DFT results

crystal	symmetry	functional	remark	result
CaCuScTe3	P2_1/m	HSE06 + spin-orbit coupling	-	undoped Seebeck coefficient (third, 300 K) 680 μV/K
Bi4Te3Se3	Cm	HSE06 + spin-orbit coupling	-	undoped Seebeck coefficient (900 K) -24 μV/K
SrCuAs	P6_3/mmc	r2SCAN + spin-orbit coupling	The undoped crystal's own electrons and holes change the coefficient by 10 μV/K or more up to 10¹⁹ per cm³ at 300 K, up to 10¹⁹ at 600 K and up to 10²⁰ at 900 K, and the second set's often at heavier doping and lower temperature too. Those values hang on the gap, and on giving electrons and holes the same relaxation time. r2SCAN usually makes a gap too narrow. HSE06 gives these bands a gap of 0.49 eV	undoped Seebeck coefficient (c, 600 K) -4 μV/K
Ge3As2Te6	R-3m	r2SCAN + spin-orbit coupling	The undoped crystal's own electrons and holes change the coefficient by 10 μV/K or more up to 10¹⁸ per cm³ at 300 K, up to 10¹⁹ at 600 K and up to 10²⁰ at 900 K, and the second set's often at heavier doping and lower temperature too. Those values hang on the gap, and on giving electrons and holes the same relaxation time. r2SCAN usually makes a gap too narrow	undoped Seebeck coefficient (a, 300 K) 43 μV/K; undoped Seebeck coefficient (a, 600 K) 39 μV/K; undoped Seebeck coefficient (a, 900 K) 4 μV/K; undoped Seebeck coefficient (c, 300 K) 253 μV/K; undoped Seebeck coefficient (c, 600 K) 225 μV/K; undoped Seebeck coefficient (c, 900 K) 98 μV/K
Ru4Al3B2	P4/mmm	HSE06 + spin-orbit coupling	-	undoped Seebeck coefficient (600 K) 1 μV/K; undoped Seebeck coefficient (900 K) 3 μV/K
BaPdTe	I4_1md	r2SCAN + spin-orbit coupling	The undoped crystal's own electrons and holes change the coefficient by 10 μV/K or more up to 10¹⁸ per cm³ at 600 K and up to 10¹⁹ at 900 K, and the second set's often at heavier doping and lower temperature too. Those values hang on the gap, and on giving electrons and holes the same relaxation time. r2SCAN usually makes a gap too narrow. HSE06 gives these bands a gap of 1.08 eV	undoped Seebeck coefficient (a, 300 K) -630 μV/K
LiBaP	P6_3/mmc	r2SCAN + spin-orbit coupling	-	undoped Seebeck coefficient (a, 600 K) -341 μV/K; undoped Seebeck coefficient (c, 600 K) -83 μV/K
Mg4TeSe3	R3m	r2SCAN + spin-orbit coupling	-	undoped Seebeck coefficient (900 K) -609 μV/K